Simulation summary

ωB97X-D3(BJ) predicts that InHF2 + H2 → InH2F + HF (gas-phase protonolysis) has a distance between the newly bonded In and H atoms in the first product of 1.70 Å, a Mayer bond order between the newly bonded In and H atoms in the first product of 0.95, a Hirshfeld partial charge on the In atom of the first product of 0.63 e, a new H–F bond length in the second product of 0.93 Å and a Mayer bond order between the newly bonded H and F atoms in the second product of 0.97.